Calculated properties

Q: What does SOGGA give for Rb5H4Cl (Immm)?
A: The Voigt–Reuss–Hill shear modulus is 8.55 GPa, the VRH-averaged elastic modulus E is 21.02 GPa, the Poisson's ratio from the Hill-averaged bulk and shear moduli is 0.230, the longitudinal sound speed in the polycrystalline material is 2.987 km/s and the transverse sound velocity v_t of the polycrystalline aggregate is 1.770 km/s.